Computed values

Ge_Sb in orthorhombic cesium lithium antimonide (Cs₂LiSb) (space group Cmcm, no. 63) (1 in 8) was studied in r²SCAN, where its lattice parameter a equals 11.66 Å, its b equals 8.851 Å, its lattice parameter c equals 6.775 Å, its avg. dopant–NN distance (2 neighbors) equals 2.628 Å and its lattice volume change on a per-atom basis equals -0.653 %.

Within r²SCAN, tetragonal elemental rubidium (Rb) (space group I4/mmm, no. 139) is found to have a lattice parameter a of 5.848 Å, a lattice parameter c of 5.553 Å, a density ρ of 1.495 g/cm3, a ⟨dNN⟩ of 4.981 Å and a minimum atomic pair distance r_min of 4.981 Å. Experimentally, Rb (bc cubic, Im-3m) has a density of 1.53 g/cm³ (293 K).